Simulation summary

- HfB (hafnium monoboride) (Cmcm): PBE volume 13 Å³ per atom
- CsSrI3 (P63/mmc): r2SCAN+rVV10 energy of formation -1.8 eV per atom
- ordered ZrI$_{1.5}$Br$_{0.5}$ (Cm): r2SCANh energy of formation -1.2 eV per atom
- LiMg2MnH6 (P-3m1, trigonal): r2SCAN net moment 0.0 μB per atom
- CsNbI$_3$ (P6$_3$/mmc): PBE energy of formation -0.8 eV per atom
- MgSO3·5H2O (Cm): r2SCAN+rVV10 calculated least direct gap 5.37 eV
- NaAg$_4$P$_2$ (Cmmm): r2SCAN+rVV10 net moment 0.0 μB per atom
- MgNi$_3$O$_4$ (Pm-3m): r2SCAN shear modulus 112 GPa, Young's modulus 284 GPa
- K2Cu3Mn3O12 (P2): r2SCAN+U (remark: the magnetic order is undecided) largest atomic moment 2.66 μB, magnetisation 0.17 T
- LuZnAl (Imma): PBE density 7.85 g/cm³, energy above competing phases 20 meV/atom, cohesive energy 3.31 eV/atom, states at Fermi level 0.60 per eV per atom
- Fe$_8$NiRh (P1): r2SCAN largest atomic moment 2.96 μB, magnetisation 2.34 T, size of the spin polarisation at Fermi level 49 %, lead of parallel spins over the best other order 128 meV per magnetic atom
- LiLuOF$_2$ (P4/nmm): r2SCAN calculated band gap 5.3 eV
- CsLa$_2$CuSe$_4$ (R3m), ISPIN = 1: r2SCAN+rVV10 energy of formation -1.7 eV per atom
- CoFeO$_3$ (C2/m): r2SCAN+U largest atomic moment 3.86 μB, magnetisation 0.22 T, lead of parallel spins over the best other order -278 meV per magnetic atom
- KBa$_2$Cu$_3$As$_3$ (P-62m): r2SCAN+rVV10 calculated band gap 0.0 eV
- Mn2O4H (P2/m): r2SCAN+U density 4.69 g/cm³
- Tl$_2$CoBr$_4$ (P2$_1$/m): r2SCAN+U+rVV10 volume 32 Å³ per atom
- CsCr2F6 (Pnma): r2SCAN+U density 4.21 g/cm³, energy above competing phases -9 meV/atom
- LiBH$_4$ (lithium tetrahydroborate) (Pmn2$_1$): r2SCAN density 0.71 g/cm³, energy above competing phases 17 meV/atom, cohesive energy 3.21 eV/atom [lab value: LiBH4 (Pnma): density 0.666 g/cm³]
- cubic perovskite rubidium magnesium fluoride, start: r²SCAN: GW (G0W0@r2SCAN) calculated band gap 12.2 eV
- LaCrO4 (P6222, no. 180): r2SCANh band gap by r2SCANh 1.26 eV, excess of the least direct gap over the band gap by r2SCANh 0.29 eV
- NaCaSb (F-43m): r2SCAN volume 33 Å³ per atom
- Tl$_2$PbF$_4$ (P4/nmm): r2SCAN+rVV10 net moment 0.0 μB per atom
- ZrBe$_2$H (P-6m2): PBE calculated band gap 0.0 eV
- RbNiBr$_3$ (rubidium nickel tribromide) (Pm-3m): r2SCAN calculated least direct gap 1.17 eV
- Cu$_2$VO$_4$ (I4$_1$/amd): r2SCAN density 5.13 g/cm³, energy above competing phases -1 meV/atom, cohesive energy 5.00 eV/atom
- AlCl3 (P21/c, no. 14): r2SCAN+rVV10 density 2.09 g/cm³, cohesive energy 3.70 eV/atom [lab value: AlCl3 (C2/m): cohesive energy 1395.6 kJ/mol, or 3.6161 eV per atom (298 K, standard enthalpy of atomisation); AlCl3 (D015, C2/m): density 2.44 g/cm³]
- ScTeI (Pmmn): rev-vdW-DF2 volume 33 Å³ per atom
- K$_2$BaSrAs$_2$ (Pmn2$_1$): DD-RSH-CAM with spin-orbit coupling calculated excess of the least direct gap over the band gap by DD-RSH-CAM 0.00 eV
- NaLaAu$_2$Ge$_2$ (P-3m1): PBE, from the elastic constants longitudinal sound speed of a polycrystal 3.46 km/s, shear sound speed of a polycrystal 1.93 km/s, Debye temperature from the elastic constants 226 K
- Mn$_3$VF$_8$ (P-31m): r2SCAN+U volume 13 Å³ per atom
- TiSiAs (P4/nmm): r2SCAN+rVV10 net moment 0.0 μB per atom